First-principles data

dissociative (e,2e) ionization of gas-phase Ge(SiH3)3 to SiH3⁺ and neutral Ge(SiH3)2 by PBE0-D3(BJ)//ωB97X-D3(BJ) (remark: not checked against measurements) → reaction threshold energy from thermochemistry at 0 K 10.63 eV
InAs (F-43m) with C on 1.56% of the As sites (2.8×10²⁰ cm⁻³), periodic array of neutral dopants, at the undoped r2SCAN+rVV10 lattice, no spin-orbit coupling by LAK on r2SCAN geometries (remark: not checked against measurements) → E_VBM − E_F (pristine host, rigid bands, equal hole concentration) 0.111 eV, Fermi-level density of states N(E_F) for the same number of holes in rigid host bands 3.8e+21 per eV per cm³
amorphous HfO2 surface model (OH coverage = 6.7 nm⁻²), band of the bend of OH bonded to two Hf (the 4th highest in wavenumber of 5 such; 2 modes per cell), 1.2 nm² cell by r2SCAN+rVV10 (remark: not checked against measurements; one small patch, and a learned potential made the glass) → I_IR per cell (E ⊥ surface) 45 km/mol
pristine TiN(100), C atom (bonded to 3 H and C; 2.8 Å above the adsorbate-free surface's top heavy atom; one of 2 alike) of intact adsorbed tBuCOOH, coverage 0.86 per nm² by r2SCAN ΔSCF on r2SCAN+rVV10 geometries (remark: not checked against measurements; at best metastable, as a reacted form is lower) → initial-state part of the C 1s shift (relative to C bonded to 3 H and C in gaseous tBuCOOH, after adding the adsorbate-free surface's work function) -0.10 eV
a 2-atom Cu cluster on monolayer WSe2, lowest heaped or upright form by r2SCAN+rVV10 → min. d(Cu–Cu), intracluster 2.22 Å, shortest distance to a surface Se atom 2.38 Å, Q_Bader of the cluster 0.07 e, μ_spin(cluster), Hirshfeld 0.0 μB, adhesion energy relative to the free cluster frozen in its supported geometry (positive = bound) 1.44 eV
H-terminated Si(111), reaction SiCl2(g) + H* → SiHCl2* (insertion in a surface bond) at a surface Si atom, 1.15 nm² cell by transition-state theory on HSE06-D3(BJ)//r2SCAN+rVV10 (remark: not checked against measurements) → base-10 logarithm of the per-site rate (s⁻¹, per free site) of barrier crossing from the gas at 1 Torr and 400 °C 2.0, base-10 logarithm of the per-site rate (s⁻¹, per free site) of barrier crossing from the gas at 1 Torr and 600 °C 1.9, base-10 logarithm of the per-site rate (s⁻¹, per free site) of barrier crossing from the gas at 1 Torr and 800 °C 1.9, base-10 logarithm of the per-site rate (s⁻¹, per free site) of barrier crossing from the gas at 1 Torr and 1000 °C 1.9, log10 of the rate constant in s⁻¹ from the adsorbed state at 400 °C 8.9, log10 of the rate constant in s⁻¹ from the adsorbed state at 600 °C 9.6
gaseous hexane, C atom (bonded to 2 H and 2 C; the lower in binding energy of 2 such; one of 2 alike), isolated molecule by HSE06 ΔSCF on r2SCAN+rVV10 geometries → C 1s XPS binding energy on the vacuum scale with single-line experimental calibration 290.29 eV, carbon 1s core-electron binding energy shift (ΔCEBE) from C bonded to 4 H in gaseous CH4 -0.55 eV
B + W system (two neutral atoms in free space), lowest electronic state found, classical scattering by the repulsive part of the potential, by centre-of-mass energy by scalar-relativistic ωB97M-V (remark: not checked against measurements) → MTCS at 100 eV 2.50 Å², MTCS at 300 eV 1.47 Å², MTCS at 1000 eV 0.710 Å², MTCS at 3000 eV 0.324 Å²
AlN (wurtzite), Zn content 4.17% and Ti content 4.17% of cation sites, stress-free, one quasi-random Al44Zn2Ti2N48 cell, uniform polarization reversal through the layered hexagonal structure by HSE06 on r2SCAN+rVV10 geometries → calculated band gap (at the transition state) 3.1 eV
the reaction CHCCHCC* → CHCC* + CHC* on Al/Ir-terminated IrAl(110) by optB88-vdW//rev-vdW-DF2 (remark: not checked against measurements) → reaction energy with each species adsorbed separately 1.01 eV
Cl_ad on free-standing ML 2H-MoTe2 by r2SCAN+rVV10 (remark: such values missed their lab check) → (+1/0) level relative to the valence band maximum 0.18 eV, (+1/0) level's depth below the conduction band minimum 0.99 eV, absolute (+1/0) transition level (vacuum level = 0) -4.89 eV, (0/−1) level relative to the valence band maximum 0.44 eV, (0/−1) level's depth below the conduction band minimum 0.73 eV, absolute (0/-1) transition level (vacuum level = 0) -4.63 eV
the gas-phase dissociative ionization e⁻ + Mo(PF3)4 → Mo(PF3)3 + PF3⁺ + 2 e⁻ by ωB97M-V//ωB97X-D3(BJ) (remark: not checked against measurements) → reaction threshold energy from thermochemistry at 0 K 12.84 eV